DFT results

[optB88-vdW//rev-vdW-DF2] MoF₆ adsorbed on O-precovered Mo(110) with 10.7 O atoms per nm², slab cell with a surface area of 1.12 nm² (remark: the same calculation in rev-vdW-DF2 missed its lab check on clean surfaces; the layer rearranges into a higher form than its reference, and a lower one may exist; an adsorbed state may be short-lived; the layer has a lower arrangement that the search missed): adsorption energy E_ads (negative = bound) = -1.58 eV, weakening of adsorption relative to the clean surface (positive if weaker) = 1.22 eV
[HSE06-D3//r2SCAN+rVV10] SiH2(NEt2)2 adsorbed on bare bixbyite In2O3(111), adsorbed without dissociation, 0.56/nm² (remark: not checked against measurements; at best metastable, as a reacted form is lower in r2SCAN+rVV10): adsorption energy (negative if bound) = -2.24 eV
[ωB97M-V//r2SCAN+rVV10] SiH3(NMe2) adsorbed on GaAs(110), with one OH on each top Ga and one H on each top As, adsorbed without dissociation, 0.74/nm² (remark: not checked against measurements; the surface is metastable, as it has a lower form; a bond of the surface opens): adsorption energy (negative if bound) = -0.79 eV
[RPBE//rev-vdW-DF2] Ir(EtCp)(chd) adsorbed on Ir(211) precovered with 5.5 H per nm², 1.82 nm² cell, chd: 1,3-cyclohexadiene (remark: the same calculation in rev-vdW-DF2 missed its lab check on clean surfaces; an adsorbate's ring lies on the surface, and has nearly left its metal): adsorption energy E_ads (negative = bound) = -0.32 eV, weakening of adsorption relative to the clean surface (positive if weaker) = 1.59 eV
[RPBE//rev-vdW-DF2] MoF₆* on Si-terminated Mo₃Si(110) precovered with 8.9 Si*/nm², slab cell with a surface area of 1.35 nm² (remark: the same calculation in rev-vdW-DF2 missed its lab check on clean surfaces): adsorption energy E_ads (negative = bound) = -1.20 eV, weakening of adsorption relative to the clean surface (positive if weaker) = 0.06 eV
[optB88-vdW//rev-vdW-DF2] Al(N(CH3)2)2I adsorbed on Al-terminated D023-ZrAl3(110) (remark: the same calculation in rev-vdW-DF2 missed its lab check; some starts fell apart, so it may be short-lived): adsorption energy E_ads (negative = bound) = -3.11 eV, ΔE_form, energy zero set by solid Al and CH₄, NH₃, HI and H₂ gases = -1.12 eV
[rev-vdW-DF2] HCHO(ad) on a Rh(111) slab preloaded with 1.9 acac ligands per nm², 1.57 nm² cell, acac: acetylacetonate (remark: this method missed its lab check on clean surfaces): adsorption energy E_ads (negative = bound) = -1.12 eV
[optB88-vdW//rev-vdW-DF2] HF adsorbed on Si-terminated tetragonal MoSi2(112) precovered with 9.7 F per nm², 1.24 nm² cell (remark: the same calculation in rev-vdW-DF2 missed its lab check on clean surfaces; the surface itself rearranges; may include a further rebuilding of the surface): adsorption energy E_ads (negative = bound) = -0.35 eV, weakening of adsorption relative to the clean surface (positive if weaker) = -0.07 eV
[r2SCAN+rVV10 in VASP] clean C54-TiSi₂(001) with adsorbed H₂Se, adsorbed without dissociation, 0.64/nm² (remark: not checked against measurements; the thin slab distorts; the surface is metastable, as it has a lower form; at best metastable, as a reacted form is lower in r2SCAN+rVV10): adsorption energy (negative if bound) = -0.94 eV
[rev-vdW-DF2] O2 adsorbed on Ru(10-15) precovered with 1.2 dmpd per nm², 1.69 nm² cell, dmpd: 2,4-dimethylpentadienyl (remark: this method missed its lab check on clean surfaces; an adsorbed state may be short-lived; it may split as it lands): adsorption energy E_ads (negative = bound) = -2.89 eV
[rev-vdW-DF2//r2SCAN+rVV10] CO adsorbed on fluorinated α-Al2O3(0001), with 5.1 terminal F and 5.1 bridging F per nm², coverage 0.73 per nm², intact (remark: not checked against measurements): adsorption energy (negative if bound) = -0.35 eV
[RPBE//rev-vdW-DF2] Al(CH₃CH(CH₂)CH₃)3 adsorbed on Al/Ru-terminated RuAl(110) (remark: the same calculation in rev-vdW-DF2 missed its lab check): adsorption energy E_ads (negative = bound) = -0.14 eV, E_form (ref. Al(s), CH₄(g), H₂(g)) = 9.51 eV
[optB88-vdW//rev-vdW-DF2] WBr₅ adsorbed on the Br-precovered (5.6 nm⁻²), Si-terminated (112) surface of tetragonal WSi₂, slab cell with a surface area of 1.24 nm² (remark: the same calculation in rev-vdW-DF2 missed its lab check on clean surfaces; the surface itself rearranges; the layer rearranges into a higher form than its reference, and a lower one may exist; the layer has a lower arrangement that the search missed): adsorption energy E_ads (negative = bound) = -0.62 eV
[RPBE-D3//r2SCAN+rVV10] SiH2(NEt2)2 adsorbed on bare In0.5Ga0.5As(110), adsorbed without dissociation, 0.51/nm² (remark: the same calculation in r2SCAN+rVV10 missed its lab check; the alloy is an ordered stand-in): adsorption energy (negative if bound) = -0.84 eV
[ωB97M-V//r2SCAN+rVV10] SiHCl₃ on OH-terminated hexagonal La₂O₃(0001) with 10.0 OH per square nanometre, adsorbed without dissociation, 0.83/nm² (remark: not checked against measurements; one of several forms of this termination; the surface is metastable, as it has a lower form; at best metastable, as a reacted form is lower in r2SCAN+rVV10): adsorption energy (negative if bound) = -2.19 eV
[rev-vdW-DF2] Ni(EtCp)2 adsorbed on Ni/Si-terminated NiSi(111) precovered with 3.9 I per nm², slab cell with a surface area of 1.54 nm² (remark: this method missed its lab check on clean surfaces): adsorption energy E_ads (negative = bound) = -1.79 eV, weakening of adsorption relative to the clean surface (positive if weaker) = 0.36 eV